First-principles data

At the MACE-MPA-0 (machine-learned potential) level, SrCaOsH$_6$ (space group No. 216) shows a polycrystalline shear modulus in the Voigt-Reuss-Hill approximation of 38.85 GPa, an E$_{Hill}$ of 95.83 GPa, a C$_{11}$ of 120.8 GPa, a C$_{12}$ of 29.43 GPa, a C$_{44}$ of 34.88 GPa and a ν$_{VRH}$ of 0.233.